Calculated properties

We ran VASP (PBEsol) on SnS, doped with 10^18.4 cm⁻³ Na, grown at 350 °C with anion share 1 (remark: in holes, at the solubility limit) and found that its log10 of the doping limit per cm³ is 20.21.

We ran VASP (PBEsol) on BAs, doped with 10^19 cm⁻³ Be, grown at 800 °C with anion share 0.5 (remark: in holes, at the solubility limit) and found that its log10 of the doping limit per cm³ is 19.67.

When CdTe with 10^19.5 silver dopant atoms per cubic centimetre, synthesized at 900 °C with the anion share set to 1 is calculated with VASP (PBEsol with hybrid band edges) (remark: in holes, at the solubility limit), the log10 of the doping limit per cm³ is 18.67.

We ran our DFT code (r²SCAN) on beryllium-doped GaSb with a dopant concentration of 10^19.75 cm⁻³, annealed at 550 °C after growth at 700 °C, an anion share of 0.95 and a hydrogen partial pressure of 10^−0.5 bar (remark: in holes, at the solubility limit) and found that its log10 of the doping limit per cm³ is 20.67.

When CuAlO₂–CuGaO₂ alloy (50% CuGaO₂) doped with Mg to 10^19.9 cm⁻³, grown at 1100 °C, anion share 0.6, copper share 1 and a hydrogen partial pressure of 10^−2 bar, with a post-growth anneal at 600 °C is calculated with our DFT code (r²SCAN) (remark: hydrogen from H2 or its compound with the anion, whichever gives it the lower chemical potential; in holes, at the solubility limit), the log10 of the doping limit per cm³ is 21.01.

When WS₂ doped to 10^20.7 cm⁻³ with niobium and grown at 1100 °C in 10^0 bar of hydrogen with the anion chemical potential a fraction 0.35 of the way from the anion-poor to the anion-rich limit is calculated with VASP (PBEsol) (remark: hydrogen from H2 or its compound with the anion, whichever gives it the lower chemical potential; in holes, at the solubility limit), the log10 of the doping limit per cm³ is 20.68.

We ran our DFT code (r²SCAN) on WSe2, doped with 10^20.7 cm⁻³ Ta, grown at 400 °C with anion share 0.55 (remark: in holes, at the solubility limit) and found that its log10 of the doping limit per cm³ is 20.27.

When beryllium-doped BP with a dopant concentration of 10^19.6 cm⁻³, annealed at 600 °C after growth at 1050 °C, an anion share of 0.5 and a hydrogen partial pressure of 10^−1 bar is calculated with VASP (PBEsol with hybrid band edges) (remark: in holes, at the solubility limit), the log10 of the doping limit per cm³ is 18.49.

We ran VASP (PBEsol) on beryllium-doped GaAs with a dopant concentration of 10^20 cm⁻³, annealed at 400 °C after growth at 900 °C, an anion share of 1 and a hydrogen partial pressure of 10^−1 bar (remark: in holes, at the solubility limit) and found that its log10 of the doping limit per cm³ is 20.65.

We ran our DFT code (r²SCAN) on cubic BN doped with beryllium to a concentration of 10^19.3 cm⁻³ and grown at 1700 °C, anion share 1 and a hydrogen pressure of 10^0 bar (remark: hydrogen from H2 or its compound with the anion, whichever gives it the lower chemical potential; in holes, at the solubility limit) and found that its log10 of the doping limit per cm³ is 19.56.

We ran our DFT code (r²SCAN) on GaAs, doped with 10^19.3 cm⁻³ Zn, grown at 600 °C with anion share 0.2 and 10^−1 bar of hydrogen, annealed at 400 °C (remark: in holes, at the solubility limit) and found that its log10 of the doping limit per cm³ is 19.85.

We ran VASP (PBEsol) on GaP, doped with 10^15.4 cm⁻³ Mg, grown at 1000 °C with anion share 0.2 and 10^−2 bar of hydrogen, annealed at 500 °C (remark: in holes, at the solubility limit) and found that its log10 of the doping limit per cm³ is 19.09.